Calculations on a neutral missing Hf atom (next to 2 C and 4 N) in tetragonal CHf2N (space group P4/mmm, tetragonal) (32-site supercell, all Δμ = 0 relative to the elemental phases) with DFT (PBE) (remark: doubtful: it includes the strain energy of another functional's geometry) yield a formation energy of 4.27 eV. Calculations on monoclinic Cs3KSe6 (space group Cm, monoclinic) with DFT (PBE) yield a mean electron effective mass of 0.50 electron masses. With DFT (PBEsol), we obtain for the (11-20) surface of Hg2AsI (space group R3m) (6.8 Å film) a mean distance to the nearest neighbour of 2.585 Å, a distance between the film's outermost nuclei of 5.069 Å and a shortest distance between two atoms of 2.497 Å. With DFT (PBE), we obtain for a (11-20) slab of trigonal C2Si (space group P3m1, trigonal) (thickness t = 5.9 Å) a surface energy of 1.30 J/m². With DFT (r2SCAN), we obtain for hexagonal AgNi (space group P-6m2, hexagonal) a formation energy of 0.34 eV per atom. With DFT (r2SCAN), we obtain for a neutral missing Mg atom in hexagonal BMgO3Rb (space group P6_3/mmc, hexagonal) (36-site supercell) a mean outward shift of the defect site's first shell of neighbours of 0.515 Å and a largest shift of a host atom of 0.569 Å. Calculations on CsFe2SiAs (space group I4mm) with DFT (PBEsol) yield a net magnetic moment of 0.47 μB per atom. With DFT (LDA), we obtain for tetragonal NaFeAs (sodium iron arsenide) (space group P4/nmm, tetragonal) a density of states within about 0.4 eV of the Fermi level of 0.571 states/eV per atom. With DFT (PBEsol), we obtain for a neutral missing Ti atom (site 2 of 2) in orthorhombic HfO8Ti3 (space group Cmmm, orthorhombic) (24-site supercell) a mean outward shift of the defect site's first shell of neighbours of 0.117 Å and a largest shift of a host atom of 0.151 Å. With DFT (PBE), we obtain for the (010) surface of ScCoSi (space group Pnma) (5.9 Å film) (remark: doubtful: it includes the strain energy of another functional's geometry) a surface energy of 2.20 J/m². Calculations on neutral H in an interstitial position in rhombohedral Mg2O6SnTi (space group R3, rhombohedral) (40-site supercell, all Δμ = 0 relative to the elemental phases) with DFT (LDA) (remark: doubtful: it includes the strain energy of another functional's geometry) yield a formation energy of 1.10 eV. With PET-MAD-S 1.6 (machine-learned potential), we obtain for a neutral Ag-on-Al antisite (next to 2 Ag and 10 Al) in AgAl6 (space group C2/m) (28-atom cell, Al-rich) a formation energy of -0.03 eV. With revPBE, we obtain for a (100) slab of orthorhombic CoCuO4 (space group Cmmm, orthorhombic) (thickness t = 9.1 Å) (remark: doubtful: the run may have ended in a false, metastable or unconverged electronic or spin state) a net magnetic moment of 0.19 μB per atom. With DFT (PBE), we obtain for the (10-10) surface of wurtzite InP (space group P63mc) (14.6 Å film) a surface energy of 0.51 J/m². When InP (F-43m) is measured, the surface energy is 0.86 J/m² (single crystal, (110) face, indentation bend fracture). With DFT (r2SCAN), we obtain for the (110) surface of Cs2PdPt2Se4 (space group Fmmm) (5.7 Å film) (remark: doubtful: the cells may differ in a second way, such as a distortion that only some of them made, so their differences needn't come from the stated change) a surface energy of 0.71 J/m². With PBE+D3(BJ), we obtain for a two-dimensional crystal of rhombohedral Ga2SeTe (space group R3m, rhombohedral) (thickness of 3 layers) (remark: doubtful) an electron affinity of 3.90 eV.